When Y₁₂Co₆Cu (space group No. 204) is calculated with r2SCAN meta-GGA, the net magnetic moment μ is 0.13 μ_B/atom. We ran r2SCAN meta-GGA on Na₂CrTi₂Se₆ (space group No. 2) and found that its net magnetic moment μ is 0.36 μ_B/atom. We ran r2SCAN+U+rVV10 on Ag₂CuPdCl₆ (space group No. 1) and found that its net magnetic moment μ is 0.00 μ_B/atom. We ran r2SCAN+rVV10 on Pu(SO₄)(TeO₃) (space group No. 14) and found that its net magnetic moment μ is 0.40 μ_B/atom. We ran r2SCAN meta-GGA on CaMnOS (space group No. 186) and found that its net magnetic moment μ is 0.00 μ_B/atom. When Li₆Ni₂O₇ (space group No. 2) is calculated with r2SCAN+U, the net magnetic moment μ is 0.00 μ_B/atom. We ran r2SCAN+rVV10 on Ba₂AgNpSe₅ (space group No. 36) and found that its net magnetic moment μ is 0.00 μ_B/atom. When Ba₄Cu₃TiO₉ (space group No. 223) is calculated with r2SCAN meta-GGA, the net magnetic moment μ is 0.00 μ_B/atom. We ran r2SCAN meta-GGA on MgMn₄P₂ (space group No. 65) and found that its net magnetic moment μ is 0.00 μ_B/atom. We ran r2SCAN meta-GGA on ZrMnRu₂ (space group No. 123) and found that its net magnetic moment μ is 0.88 μ_B/atom. When MgMnSi (space group No. 129) is calculated with r2SCAN meta-GGA, the net magnetic moment μ is 0.00 μ_B/atom. We ran r2SCAN+U on Rb₂KUCl₆ (space group No. 12) and found that its net magnetic moment μ is 0.30 μ_B/atom. When Fe₂(SeO₃)₃·H₂O (space group No. 14) is calculated with r2SCAN+U, the net magnetic moment μ is 0.00 μ_B/atom. We ran r2SCAN meta-GGA on Cs₂Co₃S₄ (space group No. 194) and found that its net magnetic moment μ is 0.00 μ_B/atom. We ran r2SCAN+U+rVV10 on CsMnRuCl₆ (space group No. 149) and found that its net magnetic moment μ is 0.44 μ_B/atom. When Y₃Ni₈Sn (space group No. 160) is calculated with r2SCAN meta-GGA, the net magnetic moment μ is 0.03 μ_B/atom. We ran r2SCAN+U on Ba₂Mn(AsO₄)₂ (space group No. 14) and found that its net magnetic moment μ is 0.00 μ_B/atom. When Zr12Co6In (space group Im-3) is calculated with r2SCAN meta-GGA, the net magnetic moment μ is 0.00 μ_B/atom. We ran r2SCAN meta-GGA on Li₂YbNb₂O₇ (space group No. 44) and found that its net magnetic moment μ is 0.02 μ_B/atom. We ran r2SCAN meta-GGA on Y₂MnCoSi₂C (space group No. 8) and found that its net magnetic moment μ is 0.00 μ_B/atom. We ran r2SCAN meta-GGA on Sc5Fe2Te2 (space group Cmcm) and found that its net magnetic moment μ is 0.00 μ_B/atom. When CrPdAs (space group No. 189) is calculated with r2SCAN meta-GGA, the net magnetic moment μ is 1.06 μ_B/atom. We ran r2SCAN+U on FeGeF4 (space group Pmn21) and found that its net magnetic moment μ is 0.00 μ_B/atom. When SrCa3Cu2O6 (space group Cm) is calculated with r2SCAN meta-GGA, the net magnetic moment μ is 0.00 μ_B/atom. When Zr₃MnGa₃ (space group No. 12) is calculated with r2SCAN meta-GGA, the net magnetic moment μ is 0.00 μ_B/atom. When CsPuSF₂ (space group No. 63) is calculated with r2SCAN meta-GGA, the net magnetic moment μ is 1.00 μ_B/atom. When ScNi₃Ge₂ (space group No. 191) is calculated with r2SCAN meta-GGA, the net magnetic moment μ is 0.15 μ_B/atom. We ran r2SCAN meta-GGA on Sr₆ZnTc₂O₁₂ (space group No. 12) and found that its net magnetic moment μ is 0.00 μ_B/atom. We ran r2SCAN meta-GGA on HfCoPtZn (space group No. 216) and found that its net magnetic moment μ is 0.00 μ_B/atom. We ran r2SCAN+U on Cs2TlNpBr6 (space group Pmmn) and found that its net magnetic moment μ is 0.40 μ_B/atom. We ran r2SCAN meta-GGA on ZrNbZn4 (space group F-43m) and found that its net magnetic moment μ is 0.00 μ_B/atom. We ran r2SCAN+U on Li3Ni2SbO6 (space group C2/m) and found that its net magnetic moment μ is 0.00 μ_B/atom.